Simulation summary

tantalum (space group Im-3m, cubic), copper replacing tantalum at the 71-degree mixed (1/2)⟨111⟩ dislocation, dislocation with b = 1/2⟨111⟩ lying along ⟨111⟩ in the (110) slip plane, defect–image distance 8.5 Å along the line by GGA-PBEsol -> nearest-neighbor distance of Cu at the dislocation core 2.52 Å, Loewdin partial charge of the copper atom at the dislocation core 0.70 e, distance from the dislocation core center to the most stable site 1.5 Å, excess Voronoi volume of its most stable site in the clean dislocation core -4.4 %